Simulation summary

At the DFT (PBE) level, ordered Ga<sub>0.75</sub>Al<sub>0.25</sub>As (Amm2) (at 4 GPa) shows a wavenumber of the lowest-lying optical phonon at the Brillouin zone centre (negative if imaginary) of 53.48 cm^-1.
According to DFT (PBEsol), Mg<sub>2</sub>Zn<sub>2</sub>SSe<sub>3</sub> (P3m1) has a wavenumber of the lowest-lying optical phonon at the Brillouin zone centre (negative if imaginary) of 39.81 cm^-1, a direction-averaged optical dielectric constant of 5.706 and a polarization-averaged long-wavelength refractive index of 2.389.